Calculated properties

At the r2SCAN level, BeGeAsP [Pm, no. 6] (remark: doubtful: it includes the strain energy of another functional's geometry) shows a ΔH_mix relative to BeGeAs2 (R3m) and BeGeP2 (R3m) of 7.526 meV/atom.